W on Hf's site next to interstitial H in monoclinic HfO2 [P21/c] (net spin 1 μB at charge -2 and 0 μB at charge -3) was studied in DD-r2SCAN, where its ΔQ (-2/-3) equals 2.50 amu^½ Å and its maximum ionic displacement between the -2 and -3 charge states equals 0.20 Å.

Within DD-r2SCAN, a complex of interstitial lithium and carbon substituting for oxygen ($\mathrm{Li_{i}}$–$\mathrm{C_{O}}$) in alpha-quartz silicon dioxide [P3$_{2}$21, #154] (net spin 2 μB at charge +1 and 1 μB at charge 0, in a metastable form at charge +1) (remark: the pair isn't bound at some charges) is found to have a ΔQ (+1/0) of 1.96 amu^½ Å and a maximum ionic displacement between the +1 and 0 charge states of 0.23 Å.

an O interstitial near where Al$_{2}$O$_{3}$ meets the (0001) face of GaN (0.0 Å into the GaN from interface 2, the N face, (000-1), of GaN against Al2O3, bonded to 3 Ga at charge +2, bonded to 3 Al at charge -2) was studied in HSE06 hybrid DFT (remark: one site in one model; its depth differs with its charge; this method missed its lab check; includes rebonding), where its ΔQ (0/-2) equals 15.2 amu^½ Å.

A complex of interstitial fluorine and a tin substitutional ($\mathrm{F_{i}}$–$\mathrm{Sn_{Si}}$) in c-silicon (net spin 0 μB at charge +1 and 1 μB at charge 0, in a metastable form at charge +1) was studied in HSE06 hybrid DFT (remark: it has rearranged away from the named sites; one charge is never the lowest (negative U); the pair isn't bound at some charges), where its ΔQ (+1/0) equals 3.08 amu^½ Å and its maximum ionic displacement between the +1 and 0 charge states equals 0.38 Å.